First-principles data

Formula & System & Functional & Remark & ΔH_TS (298 K, singlet, step 1 of 2, vs. separated reactants) [kJ mol⁻¹] \\
\hline
gas-phase reaction Ru(EtCp)(dmpd) + Si(NH2)4 → Ru(EtCp)(NH2) + Si(NH2)3(CH(C(CH2)(CH3))2) & second reactant: a molecular model of an amino group; surface modeled: silicon nitride; dmpd: 2,4-dimethylpentadienyl & r2SCAN-D4//ωB97X-D3(BJ) & not checked against measurements; another of the model's groups binds in the highest saddle, which may lie too low & 212.8 \\